DFT results

| Formula | Space group | System | Method | Remark | Result |
|---|---|---|---|---|---|
| amorphous InGaZnO_x (In/Ga/Zn molar ratio 2/3/1) | - | O atom (bonded to 3 Ga; 3.87 Å from the defect) at interstitial H (charge +1; as a hydroxyl; nearest metals Ga at 2.4 Å, Ga at 2.7 Å, In at 2.7 Å, Zn at 2.8 Å and Ga at 2.9 Å) | r2SCAN meta-GGA | such values missed their lab check; a learned potential made the glass | quadrupole coupling C_Q of ¹⁷O 5.00 MHz; field-gradient asymmetry η 0.60 |
| diffusive transport of oxygen along the Σ3[11̄0](112) symmetric tilt GB in rhodium (fcc) | - | - | DFT (PBEsol) | the same calculation in r2SCAN missed its lab check | segregation energy from its most stable site in bulk Rh (negative if bound) -1.14 eV |
| layered hexagonal (held flat) AlN with Sc on 50% of the cation sites | - | clamped to the wurtzite phase's (0001) plane at -2% biaxial strain, one quasi-random Al24Sc24N48 cell | HSE06 on r2SCAN+rVV10 geometries | not checked against measurements | energy relative to the wurtzite film 181.7 meV per formula unit |
| SiHCl₃ adsorbed on Cl-terminated Ge(100)-(2×1) with one Cl per dimer atom | - | coverage 0.78 per nm², intact | r2SCAN+rVV10 | - | deformation energy of the surface 0.00 eV; deformation energy of the adsorbate 0.00 eV; interaction energy of the deformed adsorbate and surface -0.27 eV; nonlocal dispersion term of the adsorption energy -0.20 eV; zero-point energy change on adsorption 0.01 eV; highest harmonic wavenumber of the adsorbate 2327 cm-1 |
| the reactant complex of the gas-phase ligand exchange Si(CH3)3(N(CH3)2) + BH3 → SiH(CH3)2(N(CH3)2) + BH2CH3 | - | singlet | ωB97M-V//ωB97X-D3(BJ) | not checked against measurements | enthalpy at 298 K relative to the separated reactants -141.7 kJ/mol |
| a-Al₂O₃ with F coverage of 7.2 nm⁻² | - | F atom (in F3Si; bonded to Si, and to Al of the surface) of reacted SiF4 (split into F3Si (on Al, F and O) and F (on Al)), coverage 0.90 per nm² | HSE06 ΔSCF on r2SCAN+rVV10 geometries | not checked against measurements; one small patch, and a learned potential made the glass; the surface is metastable, as it has a lower form; other products may be lower | core-level F 1s binding-energy shift (relative to F bonded to Si in gaseous SiF4) -1.08 eV |
| amorphous InGaZnO_x (In/Ga/Zn molar ratio 4/2/3) | - | O atom (bonded to 1 In, 1 Ga and 1 Zn; 2.75 Å from the defect) at an O vacancy holding one H (charge -1; as H on metal; the missing O was bonded to 3 In and 1 Zn; nearest metals In at 1.9 Å, In at 2.2 Å, In at 2.2 Å, In at 2.4 Å and Zn at 2.9 Å) | r2SCAN meta-GGA | such values missed their lab check; a learned potential made the glass; it may ionize in a larger cell; metals trap two of the electrons, and in HSE06 such forms are almost never as stable as charge +1 | quadrupole coupling C_Q of ¹⁷O 4.81 MHz; field-gradient asymmetry η 0.44 |
| an isolated pair of neutral Cu and Ir atoms | - | lowest electronic state found, positive if the Ir end is positive | scalar-relativistic r2SCAN | - | dipole moment (1.4 Å apart) 0.76 D; dipole moment (1.5 Å apart) 0.40 D; dipole moment (1.6 Å apart) 0.15 D; dipole moment (1.8 Å apart) -0.39 D; dipole moment (2 Å apart) -0.77 D; dipole moment (2.2 Å apart) -1.04 D |
| amorphous InGaZnO4 of low density (5.24 g/cm³) | - | Zn atom (bonded to 4 O; 2.91 Å from the defect) at interstitial H (charge -1; as H on metal; nearest metals Zn at 1.7 Å, Zn at 1.8 Å, Zn at 2.9 Å, In at 3.0 Å and Ga at 3.6 Å) | r2SCAN meta-GGA | not checked against measurements; a learned potential made the glass; usually not the lowest form at this charge; includes a lasting rearrangement of the glass; without the cell's charged background, about 0.2 eV higher per unit of positive charge; with the core hole its sign may differ | initial-state Zn 1s binding-energy shift (relative to its element's mean in the defect-free film) -0.24 eV; initial-state Zn 1s binding-energy shift (relative to the same atom without the defect) -0.09 eV |
| a-SiO₂ (4.1 OH/nm²) | - | reaction [C2H3O2]* + Ru(acac)2(CO)2 → [C2H3O2]Ru(acac)2(CO)* + CO (Ru(acac)2(CO)2 = bis(acetylacetonato)dicarbonylruthenium) at a full inhibitor layer of acetic acid (bound by AcOH + OH* → C2H3O2* + H2O; 3.4 per nm²), less one molecule per cell,, 1.45 nm² cell | ωB97M-V//r2SCAN+rVV10 | not checked against measurements; one patch of a glass that a learned potential made; the separated products may be too high; the slab has a lower form | reaction energy (from the separated reactants to the separated products) 0.00 eV |
| CoSi₂ (cobalt disilicide) | - | B step edge (close-packed, triangular microfacet) on the (111) face, fluorite structure, unreconstructed, terrace ending in a whole Si-Co-Si layer, one layer high, from the vicinal (331) surface with terraces 7.6 Å wide, second lowest-energy edge termination in PBEsol at midway chemical potentials, whose least coordinated atom is Si with 4 neighbours, with 1 more Si atom per period than the crystal and its terraces would have | DFT (PBEsol) | the same calculation in r2SCAN+rVV10 missed its lab check | step formation energy per period (chemical potentials midway between the pure elements' limits) 1276 meV; step formation energy per length (chemical potentials midway between the pure elements' limits) 339.7 meV/Å; step formation energy per period (Co-rich, at pure Co's chemical potential) 1714 meV; step formation energy per period (Si-rich, at pure Si's chemical potential) 839 meV |
| a free-standing (011) film of 8 cation layers cut from polar orthorhombic (Pca21) ZrO2 | - | polar axis c, with 3 HCl taken up on each face per 38 Å² cell | one-shot HSE06 on r2SCAN+rVV10 orbitals and geometries | this method missed its lab check; it may have no barrier to the lower form; some molecules are loosely bound and turn easily; sensitive to the arrangement of H; only metastable; the k-mesh can miss a band edge | ionisation energy (from the bulk band edge, polarization's positive face) 8.73 eV; ionisation energy (from the bulk band edge, polarization's negative face) 9.89 eV |
| Nb₇P₄ | C2/m | - | optB88-vdW//rev-vdW-DF2 | not checked against measurements | harmonic enthalpy of formation at 298 K (from solid Nb and black phosphorus) -0.849 eV/atom |
| monoclinic HfO2 | P21/c | Nb on Hf's site next to interstitial N, charge +4, C1 symmetry, atom: the defect's N, with 3 O, 1 Nb and 2 Hf as neighbours | r2SCAN meta-GGA | - | on-site force constant (stiffest axis, with all other atoms held) 41.2 eV/Å²; on-site force constant (middle axis, with all other atoms held) 27.4 eV/Å²; on-site force constant (softest axis, with all other atoms held) 22.5 eV/Å² |
| hydroxylated (0001) surface of wurtzite ZnO with 5.6 bridging OH groups per nm² | - | band of the bend of OH bonded to three Zn (the higher in wavenumber of 2 such; one mode per cell) at the reacting site after the step O-H* + SiMe3(NMe2) → O-SiMe3* + HNMe2, 1.1 nm² cell | r2SCAN+rVV10 | such values missed their lab check in r2SCAN+rVV10; the slab has an unscreened polarization field; the product may have lower forms | harmonic wavenumber 621 cm-1; harmonic wavenumber with D in place of H 458 cm-1 |
| Ti2CN | I41/amd | interstitial Ru, an ordered alloy | RPBE on r2SCAN geometries | not checked against measurements | solution energy (against bulk Ru) 8.35 eV |
| CH₃C(O)₂CHC(CH₃)O(ads) → CH₃C(CH)O(ads) + CH₃C(O)O(ads) on Ir(111) | - | - | harmonic transition-state theory on r2SCAN+rVV10//rev-vdW-DF2 | the same calculation in rev-vdW-DF2 missed its lab check on barriers | log10 of the forward rate constant in s⁻¹ (200 °C) 11.5; log10 of the forward rate constant in s⁻¹ (300 °C) 11.8; log10 of the forward rate constant in s⁻¹ (400 °C) 12.0; log10 of the backward rate constant in s⁻¹ (300 °C, per site at unit coverages) -1.6 |
| gaseous FeI(CO)3 | - | name: tricarbonyliodoiron | ωB97X-D3(BJ) | a ground state's spin is unsure | lowest Hirshfeld spin population on one carbonyl ligand -0.06; highest Hirshfeld spin population on one carbonyl ligand -0.02 |
| the reactant complex of the gas-phase reaction Ru(C2H5)Cp(CO) + SiH3NHSiH3 → RuH(N(SiH3)2)(C2H5)Cp(CO) | - | singlet; second reactant: a molecular model of an imide bridge; surface modeled: silicon nitride | ωB97M-V//ωB97X-D3(BJ) | not checked against measurements | enthalpy at 298 K relative to the separated reactants -39.1 kJ/mol |
| gaseous Ti(NEtMe) | - | name: (ethylmethylamido)titanium | r2SCAN-D4//ωB97X-D3(BJ) | not checked against measurements; a ground state's spin is unsure | vertical ionization energy 5.98 eV; adiabatic ionization energy (the cation is rearranged) 5.69 eV; vertical electron affinity 0.38 eV; adiabatic electron affinity 0.46 eV |
| clean NiSi(010) surface (indexed in Pnma with b as the shortest axis) | - | C atom (in C8H13Pt; bonded to 3 H and Pt; C-Pt 2.06 Å) of reacted Pt(MeCp)Me3 (split into C8H13Pt (on Si) and CH3 (on Si)), coverage 0.89 per nm² | PBEsol ΔSCF on r2SCAN+rVV10 geometries | its lab check passed, but had no case like this; the thin slab distorts; the surface is metastable, as it has a lower form; other products may be lower | core-level C 1s binding energy (from the Fermi level, calibrated to one measured line) 284.15 eV |
| gas-phase reaction [SrEt2]2 → 2 SrEt2 | - | - | CCSD(T)//PBE0-D3(BJ) | not checked against measurements | dissociation enthalpy at 298 K 254.7 kJ/mol |
| BAs (boron monoarsenide) | F4̄3m | perfect dislocation of pure screw character, Burgers vector 1/2⟨110⟩, line along ⟨110⟩, lowest core structure found, dipole array with cores 17 Å apart | HSE06 on r2SCAN geometries | not checked against measurements; a split core, whose energy depends on the cell; the lowest core is split in two, so its energy depends on the cell | line energy (core and elastic parts) 1.399 eV/Å |
| wurtzite aluminium nitride | P6₃mc | Ti_Al | G₀W₀@r2SCAN + r2SCAN relaxation energies | less sure for a partly filled d or f shell; the host's gap may be too narrow; not converged with the cell's size; not checked against measurements | transition level above valence band (+1/0) 4.05 eV |